{"formula": "tetragonal Zr₃GeO₈", "sg": "I4̄2m, tetragonal", "case": "shear strain of +2.4% between the [001] and [110] directions", "xc": "rigid-ion Morse (force field)", "elastic strain energy [meV/atom]": -1.807, "shearing stress [GPa]": -1.447}
{"formula": "Ba2ZnBi2", "sg": "Ibam", "case": "+2.4% uniaxial strain along [010], other dimensions held", "xc": "MACE-MPA-0 (machine-learned potential)", "elastic strain energy [meV/atom]": 3.689, "uniaxial stress (tension positive) [GPa]": 1.220}